Compound	Space group	Case	Theory	Remark	Electron affinity [eV]	observed
CsBiF6 (caesium hexafluorobismuthate)	-	thin film exposing the (11-20) face, film thickness ~8 Å	HSE06@PBE	-	5.98	-
(001) GeSiO4 surface	P21	7.0 Å thick film	r²SCAN	-	4.85	-
ScGe2SbS5	P3m1	free-standing 2D crystal, layer count 1	rev-vdW-DF2	doubtful	5.70	-
1T-HfS2	P-3m1	sheet, 2 layers	vdW-DF2	-	5.37	-
(010) Ga2BaAs2 surface	P21/c	5.1 Å thick film	GGA-PBE	-	2.68	-
(010) SiGe surface	Imm2	6.5 Å thick hydrogen-passivated film	GGA-PBEsol	-	3.86	-
alpha-cristobalite SiO2	P43212	(001) surface, 8.8 Å film	HSE06@PBE	-	4.02	SiO2 (amorphous): electron affinity = 0.9 eV (300 K, approximate)
(11-20) Si3Ge2Sn surface	P3m1	6.0 Å thick hydrogen-passivated film	GGA-PBEsol	-	3.30	-
Sn3SSe5	R3	free-standing 2D crystal, layer count 1	RPBE+D3	doubtful	5.30	-
CsCl (caesium chloride)	-	thin film exposing the (110) face, thickness of about 8 Å, with substitution of the outermost Cs by Rb	GGA-PBE	-	1.30	-
(010) In2Sc2YN5 surface	Imm2	4.7 Å thick film	GGA-PBE	-	2.54	-
MgC2 (magnesium dicarbide)	I4/mmm	(001) slab, 8.4 Å thick film	GGA-PBE	-	4.25	-